Relaxed structures from a DFT study of the gas-phase abstraction Ni(tmeda)Cl2 + NH2 → Ni(CH3N(CH2)CH2CH2N(CH3)CH3)Cl2 + NH3; tmeda: tetramethylethylenediamine

They can include metastable forms and fragments. Learned potentials proposed many of the starting structures.

The products' complex (6 C, 2 Cl, 18 H, 3 N and 1 Ni atoms, doublet), relaxed in ωB97X-D3(BJ):
30
pbc="F F F"
Ni 1.303 0.128 0.396
C 0.856 0.554 -2.433
H 1.184 -0.489 -2.508
H 0.309 0.845 -3.35
H 1.737 1.202 -2.322
N -0.001 0.714 -1.242
C -0.46 2.112 -1.189
H -0.974 2.326 -0.244
H -1.145 2.324 -2.031
H 0.41 2.776 -1.233
C -1.141 -0.212 -1.325
H -1.781 0.054 -2.188
H -0.734 -1.219 -1.489
C -2.01 -0.211 -0.065
H -2.868 -0.877 -0.232
H -2.412 0.794 0.134
N -1.306 -0.667 1.123
C -1.305 -2.097 1.386
H -0.709 -2.636 0.631
H -0.856 -2.282 2.371
H -2.342 -2.466 1.392
C -0.344 0.137 1.654
H 2.715 0.244 2.644
H -0.544 1.212 1.6
H 0.066 -0.216 2.605
Cl 1.546 -2.038 -0.408
Cl 2.091 2.261 0.727
N 2.658 -0.445 1.902
H 2.504 -1.378 2.27
H 3.552 -0.451 1.422

The reactants' complex (6 C, 2 Cl, 18 H, 3 N and 1 Ni atoms, doublet), relaxed in ωB97X-D3(BJ):
30
pbc="F F F"
Ni -0.48 1.189 0.259
C 2.421 0.452 -0.343
H 2.359 -0.021 0.643
H 3.146 -0.093 -0.976
H 2.769 1.477 -0.179
N 1.103 0.491 -1.002
C 1.237 1.279 -2.24
H 0.282 1.291 -2.776
H 2.029 0.855 -2.884
H 1.503 2.312 -1.977
C 0.628 -0.871 -1.312
H 1.392 -1.434 -1.881
H -0.265 -0.769 -1.945
C 0.278 -1.606 -0.028
H 1.172 -1.719 0.598
H -0.087 -2.623 -0.255
N -0.736 -0.847 0.736
C -0.558 -1.026 2.186
H -1.319 -0.432 2.707
H 0.43 -0.651 2.486
H -0.66 -2.09 2.467
C -2.095 -1.262 0.348
H -2.821 -0.597 0.832
H -2.22 -1.167 -0.736
H -2.277 -2.307 0.659
Cl -1.897 1.505 -1.471
Cl 0.867 2.185 1.746
N -1.97 1.766 1.428
H -1.595 2.455 2.083
H -2.634 2.26 0.828
